Computed values

Formula & Space group & Method & Result \\
\hline
IrVO5 & C2/c & DFT (r2SCAN) & worst-axis ρ$_{0λ}$ 876 ×10⁻¹⁶ Ω m² \\
Sc$_6$RhSe$_2$ & P$\bar{6}$2m, no. 189 & DFT (r2SCAN) & worst-axis ρ$_{0λ}$ 44.9 ×10⁻¹⁶ Ω m²; spin polarization of the current 16 % \\
Y$_3$AuGa$_{12}$ & P4/mmm, no. 123 & DFT (r2SCAN) & worst-axis ρ$_{0λ}$ 28.2 ×10⁻¹⁶ Ω m² \\
LaRuH$_5$ & P2$_1$/m, no. 11 & DFT (r2SCAN) & worst-axis ρ$_{0λ}$ 148 ×10⁻¹⁶ Ω m² \\